Computed values

- CoBO3 (10-12) [P-31c], no spin: r²SCAN surface energy γ 1.41 J/m2
- LiScS2 (0001) [R-3m]: r²SCAN surface energy γ 0.46 J/m2